Computed values

## Ge2BiSbTe5 [P1], P1 chemical order, 67% hetero-pairs
LDA results
remark: doubtful: it includes the strain energy of another functional's geometry
relative energy E_rel (reference: Cm ordering): -0.958 meV/atom